DFT results

AgFeMo2O8 (space group P2/c, #13) was studied in r²SCAN+rVV10, where its ρ equals 5.74 g/cm3, its E_compound − E_competing phases equals -15 meV per atom and its atomisation energy per atom equals 5.39 eV per atom.
Within r²SCAN+rVV10, rock-salt LuTe (space group Fm-3m) is found to have a ρ of 9.35 g/cm3, an E_compound − E_competing phases of 68 meV per atom, an atomisation energy per atom of 4.81 eV per atom and a total DOS at the Fermi energy of 0.53 per eV per atom.
Within r2SCAN, BHg2Rh2 (space group Cmcm, #63) is found to have a ρ of 13.68 g/cm3, an E_compound − E_competing phases of 99 meV per atom, an atomisation energy per atom of 3.73 eV per atom and a total DOS at the Fermi energy of 0.34 per eV per atom.
Within r²SCAN+U, Cr2LiO8Sc (space group I-4m2, #119) is found to have a ρ of 3.42 g/cm3 and an E_compound − E_competing phases of 10 meV per atom.
SiTe4Zn2 (space group I-4, #82) was studied in r2SCAN, where its ρ equals 5.34 g/cm3, its E_compound − E_competing phases equals 23 meV per atom and its atomisation energy per atom equals 2.73 eV per atom.
Within r2SCAN, Co2NiV (space group P4/mmm, #123) is found to have a ρ of 8.68 g/cm3, an E_compound − E_competing phases of 21 meV per atom, an atomisation energy per atom of 4.80 eV per atom and a total DOS at the Fermi energy of 0.37 per eV per atom.
BiSc2Te (space group P63/mmc, #194) (no spin) was studied in r²SCAN+rVV10, where its ρ equals 6.78 g/cm3, its atomisation energy per atom equals 4.48 eV per atom and its total DOS at the Fermi energy equals 0.655 per eV per atom.
Cl4Hg3O (space group P213, #198) was studied in r²SCAN+rVV10, where its ρ equals 6.51 g/cm3, its E_compound − E_competing phases equals -3 meV per atom and its atomisation energy per atom equals 2.05 eV per atom.
S2TeY4 (space group Cmcm, #63) was studied in r2SCAN, where its ρ equals 5.25 g/cm3, its atomisation energy per atom equals 5.23 eV per atom and its total DOS at the Fermi energy equals 0.511 per eV per atom.
YMnTeO6 (space group C2/c) was studied in r²SCAN+U, where its ρ equals 5.44 g/cm3 and its E_compound − E_competing phases equals -4 meV per atom.
Within r²SCAN+rVV10, Ca2F5NSr2 (space group Immm, #71) is found to have a ρ of 3.73 g/cm3, an E_compound − E_competing phases of 71 meV per atom and an atomisation energy per atom of 5.18 eV per atom.
Within HSE06, Ca23Ge4O32Pb (space group Cmmm, #65) is found to have a ρ of 3.82 g/cm3 and an E_compound − E_competing phases of 89 meV per atom.